Computed values

At the r2SCAN with spin–orbit coupling level, LaHfF7 (space group P21) shows a spin splitting of the valence band of 2 meV, a conduction-band spin splitting of 28 meV and a spin-splitting coefficient α<sub>CB</sub> of 0.08 eV Å.
At the r2SCAN with spin–orbit coupling level, NaAlBr4 (space group Pnma) shows a spin splitting of the valence band of 0.00 meV, a spin-splitting coefficient α<sub>VB</sub> of 0.00 eV Å, a conduction-band spin splitting of 0.00 meV and a spin-splitting coefficient α<sub>CB</sub> of 0.00 eV Å.
According to r2SCAN with spin–orbit coupling, Rb<sub>2</sub>Mg<sub>3</sub>Br<sub>8</sub> (space group C2/m) has a spin splitting of the valence band of 0.00 meV, a spin-splitting coefficient α<sub>VB</sub> of 0.00 eV Å, a conduction-band spin splitting of 0.00 meV and a spin-splitting coefficient α<sub>CB</sub> of 0.00 eV Å.
At the r2SCAN with spin–orbit coupling level, Rb<sub>4</sub>Ag<sub>2</sub>BiAs (space group Amm2) shows a spin splitting of the valence band of 130 meV, a spin-splitting coefficient α<sub>VB</sub> of 0.81 eV Å, a conduction-band spin splitting of 8 meV and a spin-splitting coefficient α<sub>CB</sub> of 0.35 eV Å.
At the r2SCAN with spin–orbit coupling level, MgTe<sub>2</sub>F<sub>10</sub> (space group Ibam) shows a spin splitting of the valence band of 0.00 meV, a spin-splitting coefficient α<sub>VB</sub> of 0.00 eV Å, a conduction-band spin splitting of 0.00 meV and a spin-splitting coefficient α<sub>CB</sub> of 0.00 eV Å.
According to r2SCAN with spin–orbit coupling, RbNa<sub>2</sub>YCl<sub>6</sub> (space group R3) has a spin splitting of the valence band of 16 meV and a conduction-band spin splitting of 27 meV.
According to r2SCAN with spin–orbit coupling, RbKSb2S4 (space group C2) has a spin splitting of the valence band of 0.00 meV and a conduction-band spin splitting of 19 meV.
At the r2SCAN with spin–orbit coupling level, MgCdTe<sub>2</sub> (space group P3m1) shows a spin splitting of the valence band of 0.00 meV, a conduction-band spin splitting of 0.00 meV and a spin-splitting coefficient α<sub>CB</sub> of 0.31 eV Å.
According to r2SCAN with spin–orbit coupling, AgAuO<sub>2</sub> (space group Pmna) has a spin splitting of the valence band of 0.00 meV, a spin-splitting coefficient α<sub>VB</sub> of 0.00 eV Å, a conduction-band spin splitting of 0.00 meV and a spin-splitting coefficient α<sub>CB</sub> of 0.00 eV Å.
At the r2SCAN with spin–orbit coupling level, Ag<sub>2</sub>SiP<sub>2</sub> (space group I-42d) shows a spin splitting of the valence band of 0.00 meV and a conduction-band spin splitting of 0.00 meV.
At the r2SCAN with spin–orbit coupling level, InNbF6 (space group R-3) shows a spin splitting of the valence band of 0.00 meV, a spin-splitting coefficient α<sub>VB</sub> of 0.00 eV Å, a conduction-band spin-orbit splitting Δ<sub>SO</sub> of 0.13 eV, a conduction-band spin splitting of 0.00 meV and a spin-splitting coefficient α<sub>CB</sub> of 0.00 eV Å.
At the r2SCAN with spin–orbit coupling level, NaSr<sub>2</sub>AcO<sub>4</sub> (space group P2/m) shows a spin splitting of the valence band of 0.00 meV, a spin-splitting coefficient α<sub>VB</sub> of 0.00 eV Å, a conduction-band spin splitting of 0.00 meV and a spin-splitting coefficient α<sub>CB</sub> of 0.00 eV Å.
According to r2SCAN with spin–orbit coupling, SiCl<sub>2</sub> (silicon(II) chloride) (space group C2/c) has a spin splitting of the valence band of 0.00 meV, a spin-splitting coefficient α<sub>VB</sub> of 0.00 eV Å, a conduction-band spin splitting of 0.00 meV and a spin-splitting coefficient α<sub>CB</sub> of 0.00 eV Å.
According to r2SCAN with spin–orbit coupling, Mg<sub>2</sub>SeBr<sub>2</sub> (space group P-3m1) has a spin splitting of the valence band of 0.00 meV, a spin-splitting coefficient α<sub>VB</sub> of 0.00 eV Å, a conduction-band spin splitting of 0.00 meV and a spin-splitting coefficient α<sub>CB</sub> of 0.00 eV Å.
At the r2SCAN with spin–orbit coupling level, Ba<sub>3</sub>PdAs<sub>2</sub> (space group Pnma) shows a spin splitting of the valence band of 0.00 meV, a spin-splitting coefficient α<sub>VB</sub> of 0.00 eV Å, a conduction-band spin splitting of 0.00 meV and a spin-splitting coefficient α<sub>CB</sub> of 0.00 eV Å.
According to r2SCAN with spin–orbit coupling, Mg2NiH4 (space group C2/c) has a spin splitting of the valence band of 0.00 meV, a spin-splitting coefficient α<sub>VB</sub> of 0.00 eV Å, a conduction-band spin splitting of 0.00 meV and a spin-splitting coefficient α<sub>CB</sub> of 0.00 eV Å.
According to r2SCAN with spin–orbit coupling, 6-MnP4 (space group P-1) has a spin splitting of the valence band of 0.00 meV, a spin-splitting coefficient α<sub>VB</sub> of 0.00 eV Å, a conduction-band spin splitting of 0.00 meV and a spin-splitting coefficient α<sub>CB</sub> of 0.00 eV Å.
According to r2SCAN with spin–orbit coupling, AgAuS<sub>4</sub> (space group P2/c) has a spin splitting of the valence band of 0.00 meV, a spin-splitting coefficient α<sub>VB</sub> of 0.00 eV Å, a conduction-band spin splitting of 0.00 meV and a spin-splitting coefficient α<sub>CB</sub> of 0.00 eV Å.
According to r2SCAN with spin–orbit coupling, C<sub>4</sub>H<sub>20</sub>B<sub>6</sub>N<sub>2</sub>O<sub>14</sub> (space group P-1) has a spin splitting of the valence band of 0.00 meV, a spin-splitting coefficient α<sub>VB</sub> of 0.00 eV Å, a conduction-band spin splitting of 0.00 meV and a spin-splitting coefficient α<sub>CB</sub> of 0.00 eV Å.
At the r2SCAN with spin–orbit coupling level, Cs<sub>2</sub>CdI<sub>2</sub>Cl<sub>2</sub> (space group I4/mmm) shows a spin splitting of the valence band of 0.00 meV, a spin-splitting coefficient α<sub>VB</sub> of 0.00 eV Å, a conduction-band spin splitting of 0.00 meV and a spin-splitting coefficient α<sub>CB</sub> of 0.00 eV Å.
At the r2SCAN with spin–orbit coupling level, ilmenite-type NaMgCl<sub>3</sub> shows a spin splitting of the valence band of 0.00 meV, a spin-splitting coefficient α<sub>VB</sub> of 0.00 eV Å, a conduction-band spin splitting of 0.00 meV and a spin-splitting coefficient α<sub>CB</sub> of 0.00 eV Å.
According to r2SCAN with spin–orbit coupling, InAlSe<sub>2</sub> (space group P-1) has a spin splitting of the valence band of 0.00 meV, a spin-splitting coefficient α<sub>VB</sub> of 0.00 eV Å, a conduction-band spin splitting of 0.00 meV and a spin-splitting coefficient α<sub>CB</sub> of 0.00 eV Å.
At the r2SCAN with spin–orbit coupling level, SrPb<sub>4</sub>Se<sub>5</sub> (space group Immm) shows a spin splitting of the valence band of 0.00 meV, a spin-splitting coefficient α<sub>VB</sub> of 0.00 eV Å, a conduction-band spin splitting of 0.00 meV and a spin-splitting coefficient α<sub>CB</sub> of 0.00 eV Å.
At the r2SCAN with spin–orbit coupling level, Zr<sub>4</sub>ON<sub>3</sub>F<sub>5</sub> (space group P2<sub>1</sub>/c) shows a spin splitting of the valence band of 0.00 meV, a spin-splitting coefficient α<sub>VB</sub> of 0.00 eV Å, a conduction-band spin splitting of 0.00 meV and a spin-splitting coefficient α<sub>CB</sub> of 0.00 eV Å.